Simulation summary

Compound & Symmetry & System & experiment & Theory & Remark & Result \\
\hline
YPtAuZn & F-43m & (111) surface & - & r2SCAN+rVV10 & - & E_surf 1.27 J/m^2 \\
CaBe5P4 & P2/m & - & - & HSE06 & - & calculated smallest direct band-gap energy E_g,dir 1.19 eV \\
Fe7Al8 & C2/m & - & - & r2SCAN & the magnetic order is undecided & net spin moment 0.94 μB per atom \\
Fe5Co2Al7 & C2/m & - & - & r2SCAN & - & ΔH_f -0.30 eV atom⁻¹ \\
CoZnB & P-1 & - & - & r2SCAN & - & net spin moment 0.00 μB per atom \\
Bi2Fe2O5(OH)2 & Cc & - & - & r2SCANh & - & ΔH_f -1.34 eV atom⁻¹ \\
CsNaMn2P2 & P4/nmm & - & - & r2SCAN+rVV10 & - & bulk modulus B_0 30 GPa \\
W3O5 & P-3m1 & - & - & r2SCAN & - & volume per atom 12.4 Å^3/atom \\
fcc Y & Fm-3m & - & Y (α, P63/mmc): band gap 0 eV (a metal, no gap) & r2SCAN & - & calculated energy gap 0.00 eV \\
Cu3In2Ga3P2S6 & P-4m2 & - & - & r2SCAN+rVV10 & - & bulk modulus B_0 83 GPa \\
BaCa2O3 & P21/m & - & - & r2SCAN & - & net spin moment 0.00 μB per atom \\
Fe2GeO5 & C2/c & - & - & r2SCAN & - & modulus of rigidity (G) 90 GPa; Young's modulus of elasticity 236 GPa \\
ZrTiMn4 & R3m & double counting: fixed, bands: r2scan, kelvin: 600 & - & r2SCAN+DMFT at 600 K with a fixed double counting, paramagnetic & - & paramagnetic DMFT band gap 0.0 eV; largest PM-state long-lived site magnetic moment along one axis calculated with DMFT 1.10 μ_B; largest instantaneous local magnetic moment along one axis from DMFT 2.34 μ_B \\
TaW2N5 & P3 & - & - & r2SCAN & - & net spin moment 0.00 μB per atom \\
Cu7In6TiO14 & R-3 & double counting: following, bands: pbesol, kelvin: 600 & - & PBEsol+DMFT at 600 K, paramagnetic & - & paramagnetic DMFT band gap 0.4 eV; largest PM-state long-lived site magnetic moment along one axis calculated with DMFT 0.96 μ_B; largest instantaneous local magnetic moment along one axis from DMFT 1.35 μ_B \\
CoO(OH) & R3m & (01-12) surface, no spin & - & r2SCAN+rVV10 & may be polar & E_surf 1.53 J/m^2 \\
TaNbSi2N6 & C2/c & - & - & r2SCAN & - & theoretical density 6.44 g/cm3; decomposition energy ΔE_d (compound minus competing phases) 137 meV atom⁻¹; cohesive energy 6.33 eV atom⁻¹ \\
BiNiO2F & Imma & - & - & r2SCAN+rVV10 & - & bulk modulus B_0 121 GPa \\
Zr2Cr3Si5 & P4/mnc & - & - & r2SCAN & - & volume per atom 14.5 Å^3/atom \\
NbVMn4 & F-43m & (110)-oriented surface, no spin & - & PBEsol & - & E_surf 3.33 J/m^2 \\
Al3C2 & P-3m1 & - & - & r2SCAN & - & volume per atom 12.0 Å^3/atom \\
Co2ZnGe & Fm-3m & - & - & r2SCAN & - & maximum atomic magnetic moment μ_max 0.76 μ_B; saturation magnetization 0.00 T; absolute spin polarisation at the Fermi level 0.00 %; lowest energy among non-FM spin configurations, referenced to FM -33 meV per magnetic atom \\
Ni2Sb2Te5 & P-6m2 & - & - & r2SCAN+rVV10 & - & theoretical density 6.70 g/cm3; decomposition energy ΔE_d (compound minus competing phases) 129 meV atom⁻¹; cohesive energy 3.19 eV atom⁻¹; total density of states (TDOS) at E_F 0.23 per eV per atom \\
LaCo2AlO5 & P63/mmc & - & - & r2SCAN+U & - & theoretical density 5.16 g/cm3; decomposition energy ΔE_d (compound minus competing phases) 206 meV atom⁻¹ \\